Computed values

Formula; Case; Theory; Remark; Mean Born effective charge of Mg [e]; Mean Born effective charge of Hf [e]; Mean Born effective charge of Zr [e]; Mean Born effective charge of O [e]
P42/nmc-phase Hf₀.₅Zr₀.₅O₂ with 3.12% Mg cation substitution, charge-compensated by vacancies on 1.56% of O sites, plus uncompensated vacancies on another 1.56% of O sites; fully relaxed, single Zr₁₆Hf₁₅MgO₆₂ SQS; r2SCAN+rVV10; "the cell is held, and may deform if free; the atoms moved further after the cell was relaxed, which leaves some stress"; 2.30; 5.29; 5.24; -2.67